Nb-O bond breaking by F⁻(aq) in Nb2O5 modeled as a NbO(OH)2-ONbO(OH)2 cluster, extra explicit waters: 3, etchant: 1 M, path: new group binds to the metal first by LC-ωPBE-D3(BJ)/SMD//B3LYP-D4 (remark: this method missed its lab check; the change with temperature is unreliable; rough, as its top isn't a saddle; the metal has fewer neighbors than in many solids, so may react far more easily than its film; the metal may hold too few waters; ωB97M-V's barriers on metals are below measured ones; forms with a further bridge, which can be much lower, were left out) => lg(k/s⁻¹) per bond from Eyring theory at 80 °C and c(etchant) = 1 mol/L 6.8